First-principles data

cubic AlP by RPBE//rev-vdW-DF2 (remark: not checked against measurements; has imaginary modes) -> ΔGf(200 °C) in the harmonic approximation, relative to solid Al and black P -0.628 eV per atom, ΔGf(300 °C) in the harmonic approximation, relative to solid Al and black P -0.623 eV per atom, ΔGf(400 °C) in the harmonic approximation, relative to solid Al and black P -0.618 eV per atom
fluorite-type NbH2 in Fm-3m by r2SCAN+rVV10//rev-vdW-DF2 (remark: not checked against measurements) -> harmonic formation free energy at 200 °C relative to solid Nb and gaseous H2 at 1 bar -0.037 eV per atom, harmonic formation free energy at 300 °C relative to solid Nb and gaseous H2 at 1 bar 0.012 eV per atom, harmonic formation free energy at 400 °C relative to solid Nb and gaseous H2 at 1 bar 0.061 eV per atom
Nb3B2 in P4/mbm by RPBE//rev-vdW-DF2 (remark: not checked against measurements) -> formation free energy at 200 °C including harmonic vibrational contributions -0.638 eV per atom, formation free energy at 300 °C including harmonic vibrational contributions -0.633 eV per atom, formation free energy at 400 °C including harmonic vibrational contributions -0.628 eV per atom
delta3-MoN by rev-vdW-DF2 (remark: not checked against measurements) -> harmonic formation free energy at 200 °C relative to solid Mo and gaseous N2 at 1 bar -0.357 eV per atom, harmonic formation free energy at 300 °C relative to solid Mo and gaseous N2 at 1 bar -0.312 eV per atom, harmonic formation free energy at 400 °C relative to solid Mo and gaseous N2 at 1 bar -0.268 eV per atom
antifluorite Rh2P by optB88-vdW//rev-vdW-DF2 (remark: not checked against measurements) -> ΔGf(200 °C) in the harmonic approximation, relative to solid Rh and black P -0.674 eV per atom, ΔGf(300 °C) in the harmonic approximation, relative to solid Rh and black P -0.671 eV per atom, ΔGf(400 °C) in the harmonic approximation, relative to solid Rh and black P -0.669 eV per atom
rocksalt VC by r2SCAN+rVV10//rev-vdW-DF2 (remark: not checked against measurements) -> formation free energy at 200 °C including harmonic vibrational contributions -0.575 eV per atom, formation free energy at 300 °C including harmonic vibrational contributions -0.572 eV per atom, formation free energy at 400 °C including harmonic vibrational contributions -0.570 eV per atom
γ-MoC in P-6m2 by r2SCAN+rVV10//rev-vdW-DF2 (remark: not checked against measurements) -> formation free energy at 200 °C including harmonic vibrational contributions -0.196 eV per atom, formation free energy at 300 °C including harmonic vibrational contributions -0.194 eV per atom, formation free energy at 400 °C including harmonic vibrational contributions -0.191 eV per atom
cuprite Cu2O by RPBE//rev-vdW-DF2 (remark: not checked against measurements) -> harmonic formation free energy at 200 °C relative to solid Cu and gaseous O2 at 1 bar -0.207 eV per atom, harmonic formation free energy at 300 °C relative to solid Cu and gaseous O2 at 1 bar -0.183 eV per atom, harmonic formation free energy at 400 °C relative to solid Cu and gaseous O2 at 1 bar -0.159 eV per atom
PtF5 in P21/c by rev-vdW-DF2 (remark: not checked against measurements; open d shells are described poorly without a U) -> harmonic formation free energy at 200 °C relative to solid Pt and gaseous F2 at 1 bar -0.889 eV per atom, harmonic formation free energy at 300 °C relative to solid Pt and gaseous F2 at 1 bar -0.824 eV per atom, harmonic formation free energy at 400 °C relative to solid Pt and gaseous F2 at 1 bar -0.760 eV per atom
IrB in Cmcm by rev-vdW-DF2 (remark: not checked against measurements) -> formation free energy at 200 °C including harmonic vibrational contributions -0.215 eV per atom, formation free energy at 300 °C including harmonic vibrational contributions -0.218 eV per atom, formation free energy at 400 °C including harmonic vibrational contributions -0.221 eV per atom
hexagonal MoP by r2SCAN+rVV10//rev-vdW-DF2 (remark: not checked against measurements) -> ΔGf(200 °C) in the harmonic approximation, relative to solid Mo and black P -0.700 eV per atom, ΔGf(300 °C) in the harmonic approximation, relative to solid Mo and black P -0.695 eV per atom, ΔGf(400 °C) in the harmonic approximation, relative to solid Mo and black P -0.689 eV per atom
C15 ZrZn2 in Fd-3m by optB88-vdW//rev-vdW-DF2 (remark: not checked against measurements) -> formation free energy at 200 °C including harmonic vibrational contributions -0.267 eV per atom, formation free energy at 300 °C including harmonic vibrational contributions -0.261 eV per atom, formation free energy at 400 °C including harmonic vibrational contributions -0.255 eV per atom
anti-NiAs-type RhB by optB88-vdW//rev-vdW-DF2 (remark: not checked against measurements) -> formation free energy at 200 °C including harmonic vibrational contributions -0.370 eV per atom, formation free energy at 300 °C including harmonic vibrational contributions -0.373 eV per atom, formation free energy at 400 °C including harmonic vibrational contributions -0.377 eV per atom
monoclinic Mo4O11 by rev-vdW-DF2 (remark: not checked against measurements; has imaginary modes; its phonons are doubtful) -> harmonic formation free energy at 200 °C relative to solid Mo and gaseous O2 at 1 bar -1.760 eV per atom, harmonic formation free energy at 300 °C relative to solid Mo and gaseous O2 at 1 bar -1.696 eV per atom, harmonic formation free energy at 400 °C relative to solid Mo and gaseous O2 at 1 bar -1.633 eV per atom
Pt3O4 in Pm-3n by optB88-vdW//rev-vdW-DF2 (remark: not checked against measurements; open d shells are described poorly without a U) -> harmonic formation free energy at 200 °C relative to solid Pt and gaseous O2 at 1 bar -0.340 eV per atom, harmonic formation free energy at 300 °C relative to solid Pt and gaseous O2 at 1 bar -0.286 eV per atom, harmonic formation free energy at 400 °C relative to solid Pt and gaseous O2 at 1 bar -0.234 eV per atom
B2O3-I by optB88-vdW//rev-vdW-DF2 (remark: not checked against measurements; has imaginary modes) -> harmonic Gibbs formation energy at 200 °C and 1 bar O2, vs. α-boron and O2 gas -2.269 eV per atom, harmonic Gibbs formation energy at 300 °C and 1 bar O2, vs. α-boron and O2 gas -2.214 eV per atom, harmonic Gibbs formation energy at 400 °C and 1 bar O2, vs. α-boron and O2 gas -2.161 eV per atom
tugarinovite (MoO2) by rev-vdW-DF2 (remark: not checked against measurements) -> harmonic formation free energy at 200 °C relative to solid Mo and gaseous O2 at 1 bar -1.773 eV per atom, harmonic formation free energy at 300 °C relative to solid Mo and gaseous O2 at 1 bar -1.710 eV per atom, harmonic formation free energy at 400 °C relative to solid Mo and gaseous O2 at 1 bar -1.648 eV per atom
Ir2Si in Pnma by RPBE//rev-vdW-DF2 (remark: not checked against measurements) -> formation free energy at 200 °C including harmonic vibrational contributions -0.459 eV per atom, formation free energy at 300 °C including harmonic vibrational contributions -0.460 eV per atom, formation free energy at 400 °C including harmonic vibrational contributions -0.461 eV per atom
HfF4 in C2/c by RPBE//rev-vdW-DF2 (remark: not checked against measurements; has imaginary modes) -> harmonic formation free energy at 200 °C relative to solid Hf and gaseous F2 at 1 bar -3.218 eV per atom, harmonic formation free energy at 300 °C relative to solid Hf and gaseous F2 at 1 bar -3.152 eV per atom, harmonic formation free energy at 400 °C relative to solid Hf and gaseous F2 at 1 bar -3.087 eV per atom
Cu3N in Pm-3m by optB88-vdW//rev-vdW-DF2 (remark: not checked against measurements) -> harmonic formation free energy at 200 °C relative to solid Cu and gaseous N2 at 1 bar 0.319 eV per atom, harmonic formation free energy at 300 °C relative to solid Cu and gaseous N2 at 1 bar 0.336 eV per atom, harmonic formation free energy at 400 °C relative to solid Cu and gaseous N2 at 1 bar 0.354 eV per atom
Co2Si in Pnma by r2SCAN+rVV10//rev-vdW-DF2 (remark: not checked against measurements) -> formation free energy at 200 °C including harmonic vibrational contributions -0.346 eV per atom, formation free energy at 300 °C including harmonic vibrational contributions -0.345 eV per atom, formation free energy at 400 °C including harmonic vibrational contributions -0.344 eV per atom
Cu4O3 in Fddd by optB88-vdW//rev-vdW-DF2 (remark: not checked against measurements; open d shells are described poorly without a U) -> harmonic formation free energy at 200 °C relative to solid Cu and gaseous O2 at 1 bar -0.467 eV per atom, harmonic formation free energy at 300 °C relative to solid Cu and gaseous O2 at 1 bar -0.430 eV per atom, harmonic formation free energy at 400 °C relative to solid Cu and gaseous O2 at 1 bar -0.394 eV per atom
ReO3-type TiF3 by r2SCAN+rVV10//rev-vdW-DF2 (remark: not checked against measurements; open d shells are described poorly without a U) -> harmonic formation free energy at 200 °C relative to solid Ti and gaseous F2 at 1 bar -3.364 eV per atom, harmonic formation free energy at 300 °C relative to solid Ti and gaseous F2 at 1 bar -3.304 eV per atom, harmonic formation free energy at 400 °C relative to solid Ti and gaseous F2 at 1 bar -3.245 eV per atom
Rh3P2 in P-4m2 by optB88-vdW//rev-vdW-DF2 (remark: not checked against measurements; has imaginary modes) -> ΔGf(200 °C) in the harmonic approximation, relative to solid Rh and black P -0.633 eV per atom, ΔGf(300 °C) in the harmonic approximation, relative to solid Rh and black P -0.635 eV per atom, ΔGf(400 °C) in the harmonic approximation, relative to solid Rh and black P -0.637 eV per atom